DFT results

formula & space group & case & functional & result \\
\hline
CdCON2H4Cl2 & P-1 & sulfur substitutional on chlorine, 2i Wyckoff site with reduced coordinates (0.19, 0.69, 0.99) & r2SCAN+rVV10 with HSE06 band edges & zero phonon line (electron capture at charge 0) 3.60 eV; relaxation energy (electron capture at charge 0) 0.86 eV; mean phonon energy (electron capture at charge 0) 51 meV; lower bound on the Huang Rhys factor (electron capture at charge 0) 16.7; classical barrier to nonradiative capture (electron capture at charge 0) 2.20 eV; emission peak if radiative (electron capture at charge 0) 2.74 eV \\
lacunar spinel GeV4S8(110) surface & - & S termination above half a layer of S and V & r2SCAN & tensile surface stress averaged over directions 0.6 N/m \\